Simulation summary

Within DFT (LDA), La3GeSeS (space group C2) (remark: doubtful: it includes the strain energy of another functional's geometry) is found to have an energy of mixing ΔE_mix (reference states: La3GeSe2 and La3GeS2, both in space group Immm) of 4.541 meV/atom.